First-principles data

fcc gallium by r2SCAN → mass per unit volume 6.487 g/cm³, average nearest-neighbor distance 2.933 Å, lattice parameter a 4.148 Å, ⟨d_NN⟩ (Ga site, 12-fold coordination) 2.933 Å; vs lab value: Ga (Cmce): density = 5950 kg/m³ (293 K)
GaIn4P4As [R3m] by r2SCAN → mass per unit volume 4.800 g/cm³, average nearest-neighbor distance 2.507 Å, lattice parameter a 4.141 Å, unit-cell edge length c 50.87 Å, ⟨d_NN⟩ (In site, 4-fold coordination) 2.560 Å